r2SCAN with independent particles and HSE06's gap predicts that RuBi12O20 (R3) (gap: HSE06, wavelength: 589, thickness: 500) has a polarization anisotropy of the absorption onset of 0.01 eV, an absorption coefficient at 589 nm of 0.00 per μm, a theoretical maximum solar cell efficiency for a film 500 nm thick of 14.7 % and an independent-particle electronic dielectric constant of 5.56.
r2SCAN+U with independent particles and HSE06's gap gives HfMnO3 (R3c) (gap: HSE06, wavelength: 589, thickness: 500) a polarization anisotropy of the absorption onset of 0.23 eV, an absorption coefficient at 589 nm of 0.00 per μm, a theoretical maximum solar cell efficiency for a film 500 nm thick of 0.0 %, an independent-particle electronic dielectric constant of 4.10 and an Abbe number of 36.7.